First-principles data

According to PBE0-D3(BJ), the gas-phase reaction FeCpH(CO)2 → FeH(CO)2 + Cp has a shortest Fe–C bond distance to the departing ligand in the reactant of 2.082 Å, a max. Fe-C bond length, leaving ligand in reactant of 2.091 Å, an overall Wiberg-Mayer bond order between the leaving ligand and the rest of the complex of 1.22, a Q_Bader(L), L = leaving ligand, reactant geometry of -0.21 e and an unrelaxed electronic dissociation energy of 549 kJ/mol.
According to PBE0-D3(BJ), the gas-phase reaction Fe(C6H6)(cod) → Fe(cod) + C6H6 (cod: 1,5-cyclooctadiene) has a shortest Fe–C bond distance to the departing ligand in the reactant of 2.066 Å, a max. Fe-C bond length, leaving ligand in reactant of 2.092 Å, an overall Wiberg-Mayer bond order between the leaving ligand and the rest of the complex of 1.72, a Q_Bader(L), L = leaving ligand, reactant geometry of -0.23 e and an unrelaxed electronic dissociation energy of 196 kJ/mol.